Computed values

A (101) thin film of Sn4AuIr (roughly 11 Å in thickness, corresponding to a {111} face of the cubic parent) was studied in rMS-RPBEl, where its E_vac − E_F equals 4.05 eV. The (100) face of BiZrSc in P4/nmm, no. 129 (slab thickness = 10.6 Å) was studied in DFT (PBEsol), where its E_vac − E_F equals 3.75 eV. The (110) face of AuTa in P4/mmm, no. 123 (slab thickness = 12.2 Å) was studied in r2SCAN meta-GGA, where its E_vac − E_F equals 4.37 eV. The (101) face of Ga3VNb4 in I4/mcm, no. 140 (slab thickness = 4.4 Å) was studied in r2SCAN meta-GGA, where its E_vac − E_F equals 3.92 eV. Within DFT (PBEsol), the (010) face of SnAg2Pd3 in Cmmm, no. 65 (slab thickness = 12.3 Å) is found to have an E_vac − E_F of 4.57 eV. The (0001) face of Ni3W in P6_3/mmc, no. 194 (slab thickness = 4.2 Å) was studied in r2SCAN meta-GGA, where its E_vac − E_F equals 5.10 eV. Within HSE06 hybrid DFT, a (001) thin film of NbTa10 (roughly 7 Å in thickness, corresponding to a {510} face of the cubic parent) is found to have an E_vac − E_F of 3.81 eV. Within HSE06 hybrid DFT, the (100) face of PdK2S2 in Immm, no. 71 (slab thickness = 9.0 Å) (remark: doubtful: the run may have ended in a false, metastable or unconverged electronic or spin state) is found to have an E_vac − E_F of 2.51 eV.